formula  symmetry  system  method  remark  result
Si  -  B–Na defect pair (B<sub>Si</sub>–Na<sub>i</sub>), charge 0, C3v symmetry, local vibrational mode: the 2nd highest of 2, 2-fold degenerate  DFT (r2SCAN)  less sure, as it changed much in a smaller cell  fraction of the mode's kinetic energy localized on the defect's Na atom 0.05; mode KE fraction on one Si at 2.18 Å from defect B (higher of 2 values) 0.03; squared amplitude of the normalised mass-weighted eigenvector on a Si atom 2.18 Å from the defect B, smaller of 2 such values 0.03
4H-SiC  #186  P–C defect pair (P<sub>Si</sub>–C<sub>i</sub>), 4H polytype, charge -1, C1 but nearly Cs symmetry, local vibrational mode: the 2nd highest of 3, shared by the defect's C and P  DFT (r2SCAN)  -  fraction of the mode's kinetic energy localized on the defect's C atom 0.41; fraction of the mode's kinetic energy on one C atom 1.45 Å from the defect C atom 0.37; fraction of the mode's kinetic energy localized on the defect's P atom 0.10; polar angle θ of the displacement relative to c (defect C) 49 °